Calculated properties

orthorhombic BaAlInSe2Te2 in Ama2
functional: r2SCAN+D3(BJ)-ATM
volume: 33.7 Å³ per atom

tetragonal Li2TlAsO4 in I-42m
functional: PBEsol
static dielectric constant: 12.6

YRhH6 in R-3m
functional: r²SCAN
formation energy: -0.46 eV per atom

tetragonal MgCu2Sn in P4/mmm
functional: PBEsol
volume: 15.9 Å³ per atom

tetragonal CuCd2GaSe4 in I-4, -1.2% equibiaxial strain in (110)
functional: PBEsol+U
computed smallest direct gap: 0.445 eV

rhombohedral zinc hexafluorosilicate in R-3
functional: AM05
volume: 10.8 Å³ per atom

PbSiCSn in P3m1
functional: SCAN+rVV10
formation energy: 0.69 eV per atom

tetragonal LaCo2Ge2 in I4/mmm
functional: r²SCAN
formation energy: -0.52 eV per atom

tetragonal HfTi2Mg in P4/mmm
functional: PBEsol+DMFT
largest lasting moment of a d shell in the paramagnet: 0.259 μB
largest instantaneous moment of a d shell: 1.718 μB
mass enhancement of the quasiparticles: 1.208

tetragonal Sr4SnTe5 in I4/mmm, [001] axis strained uniaxially by -1.5%
functional: WC
volume: 34.9 Å³ per atom

Cu5S4Te in R3m
functional: rMS-RPBEl
density of states within about 0.2 eV of the Fermi level: 0.782 states/eV per atom

Hg5Se4Te in R3m
functional: HSE06
formation energy: -0.30 eV per atom